Simulation summary

Q: What does DFT (r2SCAN) give for RbPbMn2I8 (P-3)?
A: The ⟨μ_spin(Mn)⟩ including induced moments is 4.5 Bohr magnetons.

Task: estimate the DFT (r2SCAN) result for MnIO2 (R-3m).
Answer: ⟨μ_spin(Mn)⟩ including induced moments 4.46 Bohr magnetons

Q: What does DFT (r2SCAN) give for Ag2ScTi2S6 (P-31m)?
A: The ⟨μ_spin(Ti)⟩ including induced moments is 0.41 Bohr magnetons.

Task: estimate the r2SCAN+U result for SrCu2(BO3)2 (I-42m).
Answer: ⟨μ_spin(Cu)⟩ including induced moments 1 Bohr magnetons

Task: estimate the r2SCAN+rVV10 result for Rb3PtO2 (Pnnm).
Answer: ⟨μ_spin(Pt)⟩ including induced moments 1 Bohr magnetons

Task: estimate the r2SCAN+U result for VB2O4 (C2/c).
Answer: ⟨μ_spin(V)⟩ including induced moments 3 Bohr magnetons

Q: What does DFT (r2SCAN) give for YCrIrO6 (P-31c)?
A: The ⟨μ_spin(Cr)⟩ including induced moments is 2.36 Bohr magnetons and the ⟨μ_spin(Ir)⟩ including induced moments is 2.31 Bohr magnetons.

Q: What does r2SCAN+rVV10 give for C16H12MnN2O4 (P-1)?
A: The ⟨μ_spin(Mn)⟩ including induced moments is 5 Bohr magnetons.

Q: What does DFT (r2SCAN) give for KNa2HgF6 (R3)?
A: The ⟨μ_spin(Hg)⟩ including induced moments is 1 Bohr magnetons.

Q: What does r2SCAN+U give for BaLaNiNbO6 (P1)?
A: The ⟨μ_spin(Ni)⟩ including induced moments is 2 Bohr magnetons.

Task: estimate the r2SCAN+U result for NaZr2TiF11 (C2/m).
Answer: ⟨μ_spin(Ti)⟩ including induced moments 2 Bohr magnetons

Q: What does r2SCAN+U give for BiCr3(BO3)4 (R32)?
A: The ⟨μ_spin(Cr)⟩ including induced moments is 3 Bohr magnetons.